{"formula": "tetragonal InAsS4", "sg": "I-4", "case": "Cd atom occupying an In lattice site, 1 out of 5", "xc": "PBEsol", "remark": "doubtful: the moment doesn't fit the electron count, so bands are partly filled on this k-mesh", "net spin magnetization integrated over the cell [μB]": 0.525, "maximum local spin moment [μB]": 0.039}
{"formula": "Sr2PbO4-type Cd2SnO4(1 1 0)", "case": "9.7 Å thick film", "xc": "LDA", "remark": "doubtful: the gap is so narrow that the bands may be crossed or inverted", "calculated band-gap energy [eV]": 0.07}
{"formula": "monoclinic ordered In0.2Ga0.6Al0.2P(0 1 0)", "sg": "Cm", "case": "7.8 Å thick film", "xc": "MS-B86bl", "VBM depth below vacuum [eV]": 5.46}
{"formula": "NiAgCu2In2", "sg": "P3m1", "case": "(11-20) surface, 6.6 Å film", "xc": "r2SCAN", "remark": "doubtful: the cell's symmetry or starting geometry may have kept it from a lower structure", "workfunction [eV]": 4.37}